First-principles data

r2SCAN+rVV10 shifted to the HSE06 gap run on double perovskite Cs2NaLuCl6 finished: optical absorption edge at 10 μm⁻¹ (direct transitions only) = 7.16 eV, linear absorption coefficient (direct transitions, 589 nm) = 0.00 per μm, limiting efficiency of a 0.5-micrometre-thick solar cell based on the direct absorption spectrum = 0.0 %
r2SCAN shifted to the HSE06 gap run on Li4(BH4)(NH2)3 (space group I213) finished: optical absorption edge at 10 μm⁻¹ (direct transitions only) = 6.76 eV, linear absorption coefficient (direct transitions, 589 nm) = 0.00 per μm, limiting efficiency of a 0.5-micrometre-thick solar cell based on the direct absorption spectrum = 0.0 %
r2SCAN+rVV10 shifted to the HSE06 gap run on Tl3NbS4 (space group I-43m) finished: optical absorption edge at 10 μm⁻¹ (direct transitions only) = 3.37 eV, linear absorption coefficient (direct transitions, 589 nm) = 0.00 per μm, limiting efficiency of a 0.5-micrometre-thick solar cell based on the direct absorption spectrum = 3.2 %
r2SCAN shifted to the HSE06 gap run on FrY3F10 (space group Fm-3m, #225) finished: optical absorption edge at 10 μm⁻¹ (direct transitions only) = 10.09 eV, linear absorption coefficient (direct transitions, 589 nm) = 0.00 per μm, limiting efficiency of a 0.5-micrometre-thick solar cell based on the direct absorption spectrum = 0.0 %
r2SCAN shifted to the HSE06 gap run on NaBaFeH6 (space group F-43m, #216) finished: optical absorption edge at 10 μm⁻¹ (direct transitions only) = 5.57 eV, linear absorption coefficient (direct transitions, 589 nm) = 0.00 per μm, limiting efficiency of a 0.5-micrometre-thick solar cell based on the direct absorption spectrum = 1.5 %
r2SCAN+rVV10 shifted to the HSE06 gap run on PtC8H12S4 (space group P-1, #2) finished: optical absorption edge at 10 μm⁻¹ (direct transitions only) = 0.99 eV, limiting efficiency of a 0.5-micrometre-thick solar cell based on the direct absorption spectrum = 20.2 %
r2SCAN shifted to the HSE06 gap run on Ba2RhTaO6 (space group Fm-3m, #225) finished: optical absorption edge at 10 μm⁻¹ (direct transitions only) = 4.39 eV, linear absorption coefficient (direct transitions, 589 nm) = 0.00 per μm, limiting efficiency of a 0.5-micrometre-thick solar cell based on the direct absorption spectrum = 1.9 %
r2SCAN shifted to the HSE06 gap run on NH4BPO4F (space group P213) finished: optical absorption edge at 10 μm⁻¹ (direct transitions only) = 9.45 eV, linear absorption coefficient (direct transitions, 589 nm) = 0.00 per μm, limiting efficiency of a 0.5-micrometre-thick solar cell based on the direct absorption spectrum = 0.0 %
r2SCAN+U shifted to the HSE06 gap run on Ra2CrPaO6 (space group Fm-3m, #225) finished: optical absorption edge at 10 μm⁻¹ (direct transitions only) = 5.52 eV, linear absorption coefficient (direct transitions, 589 nm) = 0.00 per μm, limiting efficiency of a 0.5-micrometre-thick solar cell based on the direct absorption spectrum = 0.0 %
r2SCAN+rVV10 shifted to the HSE06 gap run on Rb2NaSbCl6 (space group Fm-3m, #225) finished: optical absorption edge at 10 μm⁻¹ (direct transitions only) = 4.18 eV, linear absorption coefficient (direct transitions, 589 nm) = 0.00 per μm, limiting efficiency of a 0.5-micrometre-thick solar cell based on the direct absorption spectrum = 0.0 %
r2SCAN shifted to the HSE06 gap run on Cs2RbAgF6 (space group Fm-3m, #225) finished: optical absorption edge at 10 μm⁻¹ (direct transitions only) = 3.11 eV, linear absorption coefficient (direct transitions, 589 nm) = 0.00 per μm, limiting efficiency of a 0.5-micrometre-thick solar cell based on the direct absorption spectrum = 0.8 %
r2SCAN+U+rVV10 shifted to the HSE06 gap run on Rb2MnFeCl6 (space group Immm) finished: optical absorption edge at 10 μm⁻¹ (direct transitions only) = 4.98 eV, linear absorption coefficient (direct transitions, 589 nm) = 0.00 per μm, limiting efficiency of a 0.5-micrometre-thick solar cell based on the direct absorption spectrum = 0.0 %